## α-Al2O3 [R-3c], Ni on Al's site, charge -1, 2 unpaired electrons, no free-carrier scattering, 1e20 defects/cm³
PBEsol (partly with r²SCAN force constants) + T-matrix and Boltzmann transport results
remark: the same calculation in r2SCAN missed its lab check on dopants that give free carriers; the defect's scattering is probably a little low; leaves out scattering by the defect's spin or reorientation
300 K lattice thermal conductivity k⊥c: 31.1 W/(m·K)
lattice thermal conductivity along the c axis at 300 K: 31.2 W/(m·K)

## near-interface oxygen vacancy at the Al2O3/In0.5Ga0.5As(001) interface with cation termination, 0.8 Å into the amorphous Al2O3 from interface 2, the lower cation-terminated (001) face of In0.5Ga0.5As against Al2O3, at a site bonded to 1 Al + 1 Ga + 1 In
DFT-HSE06 results
remark: one site in one model; a metastable level; includes a wider rearrangement of the stack; a lower structure may be missing; this method missed its lab check
+2/+1 CTL relative to the In0.5Ga0.5As VBM: 0.36 eV
E_CBM(In0.5Ga0.5As) − ε(+2/+1): 0.16 eV
(+2/+1) charge transition level above the a-Al2O3 VBM: 2.32 eV
trap level (+2/+1) below EC of a-Al2O3: 3.12 eV

## wurtzite AlN [P63mc], P on N's site, neutral, 1e20 defects/cm³, 300 K, relaxation-time approximation
r²SCAN + T-matrix and Boltzmann transport results
remark: this method missed its lab check
frequency below which phonons contribute 50% of κL: 3.4 THz
cutoff phonon mean free path for 50% accumulation of κ_lat: 520 nm

## ZrO2:Be (Pca2₁, 6.25% cation-site substitution, 3.12% of O sites vacant for charge balance), zero stress, one Zr30Be2O62 SQS supercell, best unconstrained minimum-energy path found for switching 32 f.u.
DFT-PBEsol results
remark: not checked against measurements
ferroelectric switching barrier: 43.8 meV per formula unit

## cubic STO, F-on-O substitution
DD-RSH-CAM results
remark: a further charge may be stable; this method missed its lab check
highest stable charge state: 1 e
lowest thermodynamically stable charge state: 0.00 e

## dissociation of aqueous [Ti(C6H5O7)(OH)(H2O)2] into H⁺ and [Ti(C6H5O7)(OH)2(H2O)]⁻, ligand, in any protonation state: citrate
LC-ωPBE-D3(BJ)/SMD//B3LYP-D4 with no outer waters and a literature proton hydration energy results
remark: the same calculation in ωB97M-V/SMD missed its lab check; the method's mean absolute error on like measurements is 4.1 log units
−log₁₀ Ka (T = 25 °C): 1.9

## gaseous CoH(CO)4, name: tetracarbonylhydridocobalt
ωB97M-V//ωB97X-D3(BJ) results
remark: not checked against measurements; the double hybrid and the other functionals disagree
vertical ionization potential: 8.53 eV
EA_ad (rearranged anion structure): 0.36 eV

## gas-phase reaction As(OH)2 → As(OH) + OH
PBE0-D3(BJ) results
As-O bond length to the leaving ligand in the reactant: 1.795 Å
Σ(Wiberg-Mayer bond orders) to the leaving ligand: 0.90
inverse compliance constant of the breaking bond: 350 N/m
QTAIM charge of the leaving ligand in the reactant: -0.60 e
vertical electronic dissociation energy (unrelaxed fragments): 351 kJ/mol